Calculated properties

## gas-phase reaction GeCl2(NMe2)2 → GeCl(NMe2)2 + Cl
PBE0-D3(BJ) results
interatomic distance from germanium to the chlorine atom of the leaving ligand in the reactant: 2.156 Å
cumulative Wiberg-Mayer bond order of the leaving ligand to the remaining fragment: 0.82
relaxed force constant of the dissociating bond: 227 N/m
net Bader charge on the leaving group in the reactant: -0.57 e
vertical electronic dissociation energy (unrelaxed fragments): 408 kJ mol⁻¹

## gas-phase reaction GeF3Cl → GeF3 + Cl
PBE0-D3(BJ) results
interatomic distance from germanium to the chlorine atom of the leaving ligand in the reactant: 2.082 Å
cumulative Wiberg-Mayer bond order of the leaving ligand to the remaining fragment: 0.98
relaxed force constant of the dissociating bond: 318 N/m
net Bader charge on the leaving group in the reactant: -0.48 e
vertical electronic dissociation energy (unrelaxed fragments): 393 kJ mol⁻¹

## the gas-phase reaction GeCl2(OH)2 → GeCl(OH)2 + Cl
PBE0-D3(BJ) results
interatomic distance from germanium to the chlorine atom of the leaving ligand in the reactant: 2.129 Å
cumulative Wiberg-Mayer bond order of the leaving ligand to the remaining fragment: 0.86
relaxed force constant of the dissociating bond: 256 N/m
net Bader charge on the leaving group in the reactant: -0.54 e
vertical electronic dissociation energy (unrelaxed fragments): 396 kJ mol⁻¹

## gas-phase reaction GeCl(NMe2)3 → Ge(NMe2)3 + Cl
PBE0-D3(BJ) results
interatomic distance from germanium to the chlorine atom of the leaving ligand in the reactant: 2.191 Å
cumulative Wiberg-Mayer bond order of the leaving ligand to the remaining fragment: 0.76
relaxed force constant of the dissociating bond: 192 N/m
net Bader charge on the leaving group in the reactant: -0.61 e
vertical electronic dissociation energy (unrelaxed fragments): 432 kJ mol⁻¹